neutral complex [Mg(C₄H₄O₆)(H₂O)₅] in water, octahedral, singlet, ligand bound by 1 carboxyl O, protonated at alcohol O ×2; ligand, in any protonation state: L-tartrate
functional: ωB97M-V/SMD//B3LYP-D4 with no outer waters
Mg–O(carboxyl) Wiberg bond index: 0.11
Mg–O(water) Wiberg bond order: 0.09